DFT results

Task: estimate the r²SCAN+rVV10 result for CF₂ on the (101) face of fluorinated anatase TiO₂ with 5.2 terminal F and 5.2 bridging F per nm² (molecularly adsorbed at 0.86 per nm²) (remark: at best metastable, as a reacted form is lower in r2SCAN+rVV10).
Answer: deformation energy of the surface 0.76 eV, deformation energy of the adsorbate 0.07 eV, interaction energy of the deformed adsorbate and surface -1.14 eV, nonlocal dispersion term of the adsorption energy -0.19 eV, zero-point energy change on adsorption 0.09 eV and highest harmonic wavenumber of the adsorbate 1319 cm-1

Q: What does HSE06 give for substitutional cobalt on the gallium site in wurtzite gallium nitride (remark: this method missed its lab check on levels)?
A: The emission width at 300 K (electron capture at charge 0) is 0.49 eV.

Q: What does r²SCAN+rVV10 give for bis(ethylcyclopentadienyl)ruthenium adsorbed on a full inhibitor layer of acetic acid (bound by AcOH + NH2* → C2H3O2* + NH3; 4.3 per nm²), less one molecule per cell, on NH₂/NH-terminated amorphous Si₃N₄ (4.3 NH₂/nm², 4.3 NH/nm²) (simulation cell cross-section 1.16 nm²) (remark: one patch of a glass that a learned potential made; the slab has a lower form)?
A: The shortest distance from the molecule's Ru to an inhibitor's H is 2.85 Å, the height of the precursor's Ru above the undisturbed layer's top heavy atom is 1.0 Å and the net Bader charge of the adsorbed molecule is 0.04 e.

Task: estimate the harmonic transition-state theory on RPBE//rev-vdW-DF2 result for the CCHCHCHCHCC* + O* → CCHCHCCHCC* + OH* step on the (110) surface of Mo.
Answer: log10 of the forward rate constant in s⁻¹ (200 °C, per site at unit coverages) -3.4, log10 of the forward rate constant in s⁻¹ (300 °C, per site at unit coverages) -0.5, log10 of the forward rate constant in s⁻¹ (400 °C, per site at unit coverages) 1.6 and log10 of the backward rate constant in s⁻¹ (300 °C, per site at unit coverages) 6.7

Q: What does r²SCAN ΔSCF on r²SCAN+rVV10 geometries give for a Pt atom (bonded to 3 C, and to 2 Al and 2 Ru of the surface) of intact adsorbed Pt(MeCp)Me3 on bare RuAl(110) (coverage 1.00 per nm²) (remark: not checked against measurements; partly dissociated, with a bond stretched by over 18%; at best metastable, as a reacted form is lower; less sure for a transition metal in a compound)?
A: The core-level Pt 4f7/2 binding-energy shift (relative to Pt bonded to 8 C in gaseous Pt(MeCp)Me3, after adding the adsorbate-free surface's work function) is -2.02 eV, the initial-state part of the Pt 4f7/2 shift (relative to Pt bonded to 8 C in gaseous Pt(MeCp)Me3, after adding the adsorbate-free surface's work function) is 0.63 eV and the final-state (screening) part of the Pt 4f7/2 shift (relative to Pt bonded to 8 C in gaseous Pt(MeCp)Me3, after adding the adsorbate-free surface's work function) is -2.65 eV.

Q: What does HSE06-D3(BJ)//r²SCAN+rVV10 with a ωB97M-V cluster correction give for the etch step (*O)3Si(OH) + HF(g) → (*O)2SiF(OH) + *OH (HF breaking the Si-O back bond) on amorphous SiO₂ surface with OSiMe3 and OH coverages of 2.1 and 2.1 nm⁻², respectively (surface Si with pre-reaction bonds to O of 1.60, 1.61, 1.62 and 1.65 Å, of which the 1.60 Å one breaks, lateral cell area 1.45 nm²) (remark: not checked against measurements; one patch of a glass that a learned potential made; one site of one small amorphous model)?
A: The adsorption energy before reaction (negative if bound) is -0.41 eV and the reaction energy (from the separated reactants to the product) is 0.54 eV.

Task: estimate the r²SCAN+rVV10//rev-vdW-DF2 result for Al(CH₃)₂Cl* + TaF₅* -> Al(CH₃)₂ClF* + TaF₄* on Al-terminated Al₃Ta (110) (remark: this method puts whole depositions too far uphill).
Answer: reaction energy (each species adsorbed separately) -0.18 eV

Q: What does HSE06 on r²SCAN geometries give for an extra Au atom in amorphous As2Se3 (charge -1, Fermi level at mid-gap, mean over cells' lowest sites) (remark: not checked against measurements; a learned potential made the glass; the guest binds to a flaw of the glass in some cells)?
A: The solution energy (against a free Au atom) is -2.80 eV.

Q: What does ωB97M-V without VV10//ωB97X-D3(BJ) give for gaseous VO(NH2) (name: amidooxovanadium)?
A: The dipole moment is 3.83 D.

Task: estimate the r²SCAN on HSE06 geometries result for a vacancy–vacancy defect pair (V(O)–V(O)) in hexagonal lanthana (charge -3, spin 3/2, on the O site with 4 La at a mean 2.39 Å and the O site with 4 La at a mean 2.39 Å, about C2h symmetry, nucleus: O with 6 La at 2.66 to 2.77 Å, 2.77 Å from the atom with the most spin, mean of 2 alike) (remark: the ground state is unsure).
Answer: quadrupole coupling eQVzz/h of ¹⁷O 0.53 MHz and net spin on the atom (in its Voronoi cell) 0.025 electrons

Task: estimate the ωB97M-V//ωB97X-D3(BJ) result for the homogeneous gas-phase protolytic reaction between GeH₄ and CH₃OH producing GeH₃OCH₃ and H₂ (remark: this method missed its lab check on activation energies).
Answer: activation enthalpy at 298 K (from separated reactants, singlet path) 174.1 kJ/mol

Task: estimate the DD-RSH-CAM result for interstitial Co in ZrO2 (P42/nmc) (remark: a lower state may be missing; less sure for a partly filled d or f shell; this method missed its lab check).
Answer: transition level above valence band (+5/+3) 2.15 eV, transition level below conduction band (+5/+3) 4.52 eV, transition level above valence band (+3/+2) 2.27 eV, transition level below conduction band (+3/+2) 4.40 eV, transition level above valence band (+2/+1) 4.82 eV and transition level below conduction band (+2/+1) 1.84 eV